| compound | system | functional | remark | IR intensity per cell with the field normal to the surface [km/mol] |
|---|---|---|---|---|
| amorphous SiO2 with 4.1 OH per nm² | band of the umbrella of CH3 bonded to C (mixed with the wag of CH2 bonded to C and N; 2 modes per cell) at the reacting site after the step O-H* + SiMe3(NEt2) → O-SiMe2(NEt2)* + CH4, 1.5 nm² cell | rev-vdW-DF2 | not checked against measurements; one small patch, and a learned potential made the glass; the product may have lower forms | 4.8 |